{"compound": "(211) Ba4MnSn3O12 surface", "space_group": "Im-3m", "system": "half a plane of O termination above Ba2Sn2O2, from the bulk band edges", "method": "HSE06 hybrid DFT", "valence band maximum below the vacuum level [eV]": 7.0}
{"compound": "(021) MnF5 surface", "space_group": "P2_1", "system": "F termination above half a plane of F, F, F (out of MnF), half a plane of F, Mn, half a plane of F, F, MnF3 (out of MnF4) and F and, on the other side, F (out of MnF4) termination above half a plane of F, half a plane of F, Mn (out of MnF), half a plane of F and F", "method": "r2SCAN+rVV10", "remark": "The electron affinity lies outside the usual range, so it may be wrong", "γ_avg [J m-2]": 0.13, "mean direction-averaged surface stress (tensile positive) [N/m]": -0.1}
{"compound": "AgNb3O8", "space_group": "Ibam", "system": "interstitial H, in equilibrium with the phases into which the crystal would decompose", "method": "r2SCAN with HSE06 band edges", "remark": "further charges may be stable", "formation energy with the Fermi level at midgap [eV]": 0.88}
{"compound": "EuPdH3", "space_group": "Pm-3m", "system": "(100) surface, ending in half a plane of PdH2 over EuH", "method": "r2SCAN meta-GGA", "specific surface energy [J m-2]": 1.0}
{"compound": "(10-1) Ca2CrHfO6 surface", "space_group": "P2_1/c", "system": "O termination above O and O, from the bulk band edges", "method": "HSE06 hybrid DFT", "electron affinity [eV]": 4.4}
{"compound": "Ba5Hf4S13", "space_group": "I4/mmm", "method": "r2SCAN+rVV10", "E_above_hull [meV per atom]": 14, "atomization energy per atom [eV atom⁻¹]": 5.72, "ρ_calc [g cm⁻³]": 5.39, "formation energy E_f calculated with spin–orbit coupling (SOC) [eV atom⁻¹]": -2.179}
{"compound": "FeSbO2At", "space_group": "P2_1/m", "method": "r2SCAN+rVV10", "net magnetic moment of the monolayer [μB per formula unit]": 4, "monolayer thickness t (top to bottom atomic plane) [angstrom]": 6.72, "repeat distance per layer in the bulk [angstrom]": 7.62, "shortest distance between atoms in adjacent layers [angstrom]": 3.89}
{"compound": "AgZn2GaSe4", "space_group": "I-42m", "system": "antisite gallium on the zinc sublattice (GaZn)", "method": "HSE06 hybrid DFT", "(+1/0) donor level above the valence band [eV]": 1.82, "(+1/0) donor level below the conduction band [eV]": 0.02}
{"compound": "(110) Cr5Ge3 surface", "space_group": "I4/mcm", "system": "Cr2Ge termination above 2 Cr", "method": "r2SCAN meta-GGA", "E_vac − E_F [eV]": 4.5}
{"compound": "(100) Se2O5 surface", "space_group": "P2_1/c", "system": "2 O termination above 3 O", "method": "r2SCAN+rVV10", "outward displacement of the outermost O atoms relative to the slab centre [angstrom]": 0.04}
{"compound": "LiBH4", "space_group": "Pnma", "system": "neutral lithium vacancy (VLi), Li-rich conditions", "method": "r2SCAN meta-GGA", "formation energy E_f [eV]": 4.5}
{"compound": "alpha-quartz SiO2", "system": "silicon vacancy neighboring a hafnium substitutional on silicon (VSi–HfSi)", "method": "r2SCAN meta-GGA", "remark": "the host may rearrange around Hf_Si–v_Si(-1); Hf_Si–v_Si can rearrange into a lower defect", "association energy (isolated defects minus complex) for Hf_Si[0] + V_Si[-1] ⇌ (Hf_Si-V_Si)[-1] [eV]": 4.19}
{"compound": "ZnSnSbAs", "space_group": "Cc", "system": "carbon substitutional on arsenic (CAs), under the most favorable growth conditions for the defect", "method": "r2SCAN+rVV10 with HSE06 band edges", "formation energy with the Fermi level at midgap [eV]": 2.27}
{"compound": "MgFe2O4", "space_group": "Imma", "system": "(011) surface, ending in half a plane of Mg over Fe, from the bulk band edges", "method": "HSE06 hybrid DFT", "valence band maximum below the vacuum level [eV]": 4.9}
{"compound": "(001) SnI2 surface", "space_group": "C2/m", "system": "half a plane of Sn termination above I, from the bulk band edges", "method": "HSE06 hybrid DFT", "electron affinity [eV]": 3.4}
{"compound": "corundum (Al2O3)", "system": "gallium substitutional on aluminum neighboring a chlorine substitutional on oxygen (GaAl–ClO)", "method": "r2SCAN meta-GGA", "metastable (+1/0) donor level above the valence band [eV]": 6.00, "metastable (0/-1) acceptor level above the valence band [eV]": 5.69}